cubic Sc3InS in Pm-3m by HSE06 => near-Fermi-level density of states (DOS, window half-width ≈ 0.4 eV) 0.492 states/eV per atom
Sr2Rh4NiSb3 in C222, Ag substituting for Rh (site 2 of 3), 1 in 12 by r²SCAN+rVV10 => near-Fermi-level density of states (DOS, window half-width ≈ 0.4 eV) 0.708 states/eV per atom, spin polarisation in the vicinity of the Fermi level -13.48 %, total spin moment ms of the cell 3.49 Bohr magnetons, largest single-site spin moment (m_max) 0.872 Bohr magnetons
HfWRuC in P-6m2 by r²SCAN+SOC => near-Fermi-level density of states (DOS, window half-width ≈ 0.4 eV) 0.495 states/eV per atom
rhombohedral Sr3SbO6 in R-3, Y_Sr center (site 1 of 2), 1 in 12 by TM => near-Fermi-level density of states (DOS, window half-width ≈ 0.4 eV) 0.721 states/eV per atom
tetragonal BaMg2AuZn in I4mm, neutral V_Mg center, 25-atom cell by HSE06 => near-Fermi-level density of states (DOS, window half-width ≈ 0.4 eV) 0.555 states/eV per atom
tetragonal BaCaLa in P4/nmm, neutral V_La center, 24-atom cell by MS1 => near-Fermi-level density of states (DOS, window half-width ≈ 0.4 eV) 1.396 states/eV per atom
SrMg6In6 in C2/m, neutral Mg vacancy (site 2 of 2), 26-atom cell by r²SCAN+D3(BJ) => near-Fermi-level density of states (DOS, window half-width ≈ 0.4 eV) 0.389 states/eV per atom
CoNi3Cu4 in P4mm by rVV10 => near-Fermi-level density of states (DOS, window half-width ≈ 0.4 eV) 0.885 states/eV per atom, spin polarisation in the vicinity of the Fermi level -51.78 %, largest single-site spin moment (m_max) 1.589 Bohr magnetons